First-principles data

With HSE06 on r2SCAN+rVV10 geometries, we obtain for ZrO2:La (Pca2₁, 6.25% cation-site substitution, 1.56% of O sites vacant for charge balance) ((001) film at -2% biaxial strain, one quasi-random Zr30La2O63 cell, uniform polarization reversal through the tetragonal structure) (remark: not checked against measurements; the tetragonal structure is distorted; the reversed state isn't stable) an energy barrier to the tetragonal phase of 29.9 meV per formula unit.

With HSE06 on r2SCAN+rVV10 geometries, we obtain for polar orthorhombic (Pca21) HfO2 with Eu on 12.5% of the cation sites and compensating vacancies on 3.12% of the O sites (stress-free, one quasi-random Hf28Eu4O62 cell, uniform polarization reversal through the tetragonal structure) (remark: not checked against measurements; the tetragonal structure is distorted; the reversed state isn't stable) an energy barrier to the tetragonal phase of 41.6 meV per formula unit.